Crystal	Symmetry	System	Functional	Remark	Result
tetragonal ScHfCu	I4mm, no. 107	(1 1 0) slab, t_film = 11.1 Å	DFT-r2SCAN	-	mean nearest-neighbour distance 2.691 Å; height difference between the highest and lowest nuclei in the film 8.976 Å; shortest nearest-neighbor distance 2.584 Å
Ti3Ir2Pd	P4/mmm	(110) surface, 8.1 Å film	DFT-r2SCAN	-	work function Φ 4.06 eV
trigonal LiTiTe2	P-3m1, no. 164	-	BEEF-vdW	doubtful: it includes the strain energy of another functional's geometry	heat of formation -0.81 eV atom⁻¹
monoclinic ordered Mg0.5Zn0.5S0.5Se0.5	Cm, no. 8	Cu atom occupying a Zn lattice site (CuZn) (next to 1 S and 3 Se), 1/8 substitution	AM05	doubtful: the moment doesn't fit the electron count, so bands are partly filled on this k-mesh	calculated widest band gap in the vicinity of the Fermi level 1.494 eV; calculated HOMO-LUMO gap 0.000 eV
hexagonal CaHSBr	P6_3mc, no. 186	(11-20) slab, t_film = 6.5 Å	DFT-r2SCAN	-	surface energy 0.38 J m-2
tetragonal Ta4VGe3	I4/mcm, no. 140	-	r2SCAN+SOC	doubtful: it includes the strain energy of another functional's geometry	heat of formation -0.42 eV atom⁻¹
hexagonal VIn7Se8	P-6m2, no. 187	near configuration	HSE06+D3(BJ)	-	calculated HOMO-LUMO gap 0.929 eV
orthorhombic Rb2MnSe2	Ibam, no. 72	Na atom occupying a Rb lattice site (NaRb), 1/12 substitution	DFT-r2SCAN	not the ground state	net μ_spin per cell 30 μB; maximum spin magnetic moment on a single atom 4.442 μB
monoclinic Ga2Ge2O7	C2/m, no. 12	(0 1 0) slab, t_film = 12.8 Å	DFT-PBEsol	-	ionisation energy 7.88 eV
tetragonal ScRuNiSi2	I-4m2, no. 119	neutral Ru-site vacancy (VRu), 25-atom supercell, elemental reference states	OFR2	doubtful: it includes the strain energy of another functional's geometry	formation energy E_f 1.51 eV
tetragonal Sr2Rh4AgSn3	P-4m2, no. 115	neutral Rh-site vacancy (VRh) (site 1 of 3), 30-atom supercell, elemental reference states	DFT-HSE06	doubtful: it includes the strain energy of another functional's geometry	formation energy E_f 1.75 eV
monoclinic Sr2SnSbP	Cm, no. 8	-	SOGGA11-X	doubtful: it includes the strain energy of another functional's geometry	alloy formation enthalpy from the Cmc21 parent compounds Sr2SnSb2 and Sr2SnP2 34.88 meV per atom
hexagonal TaB2	-	Cd atom occupying a Ta lattice site (CdTa), 1/24 substitution	DFT-r2SCAN	-	substitutional energy 4.57 eV
Rh2NiAl	P4/mmm	neutral N interstitial, 32-atom cell	HISS	-	density of states within about 0.4 eV of the Fermi energy 0.562 states/eV per atom
trigonal Sr2CdO3	P-3m1, no. 164	(10-10) slab, t_film = 12.3 Å	DFT-HSE06	-	ionisation energy 4.67 eV
rhombohedral Li2CaMgCl6	R3, no. 146	Ag atom occupying a Mg lattice site (AgMg), 1/4 substitution	PBEsol+D3(BJ)	-	net μ_spin per cell 1 μB; maximum spin magnetic moment on a single atom 0.332 μB
cubic BaY2O4	Fd-3m, no. 227	-	DFT-HSE06	-	polycrystalline longitudinal sound velocity 5.611 km s⁻¹; polycrystalline transverse sound velocity 2.682 km s⁻¹; elastic Debye temperature θ_D 345.9 K
orthorhombic CuBiO3	Pnma, no. 62	-	DFT-PBEsol	-	heat of formation -0.88 eV atom⁻¹
CaMgB8	Pmn21	-	DFT-r2SCAN	-	heat of formation -0.26 eV atom⁻¹
Mg9LaSc2	C2/m	Zr substituting for Sc, 1 in 6	SevenNet-0 (machine-learned potential)	-	substitutional energy 0.47 eV
Y5Co2Si	Fmmm	Hf substituting for Y (5-fold site), 1 in 20	DFT-HSE06	-	substitutional energy 0.06 eV
monoclinic TaMo	C2/m, no. 12	(1 0 0) slab, t_film = 7.9 Å	MS0	doubtful: it includes the strain energy of another functional's geometry	surface energy 3.11 J m-2
rhombohedral ordered CaTlSBr0.25Cl0.75	R3m, no. 160	-	r2SCAN+rVV10	-	cell volume per atom 28.0 A^3/atom
rhombohedral InAlTe3	R3m, no. 160	-	vdW-DF3-opt1	-	density of states within about 0.2 eV of the Fermi energy 0.268 states/eV per atom
Y2OBr2	-	sheet	r2SCAN+D3(BJ)-ATM	-	ionisation energy 4.33 eV
monoclinic CsPdTe	C2/m, no. 12	(0 1 0) slab, t_film = 6.9 Å	DFT (LDA)	-	electron affinity (EA) 3.32 eV
rhombohedral Ta3WC3	R3m, no. 160	(11-20) slab, t_film = 7.7 Å	r2SCAN+SOC	doubtful: it includes the strain energy of another functional's geometry	surface energy 3.36 J m-2
triclinic Pb3TeSeBr2	P-1, no. 2	-	optPBE-vdW	doubtful: it includes the strain energy of another functional's geometry	heat of formation -0.77 eV atom⁻¹
MoSi2-type Au2Al	I4/mmm, no. 139	-	vdW-DF3-opt1	-	density of states within about 0.4 eV of the Fermi energy 0.236 states/eV per atom
orthorhombic MnCo2	Cmcm, no. 63	-	PET-OMat-S (machine-learned potential)	-	lowest zone-center optical phonon frequency (negative if imaginary) 133.0 cm-1
hexagonal Ti2Al	P-62m, no. 189	neutral Ti-site vacancy (VTi) (next to 6 Al and 6 Ti), 36 atoms per supercell	r2SCAN+D3(BJ)	-	density of states within about 0.4 eV of the Fermi energy 0.841 states/eV per atom
Pb2RuBiO6	P21/c	(001) surface, 12.5 Å film	r2SCAN+rVV10	not the ground state	ionisation energy 4.57 eV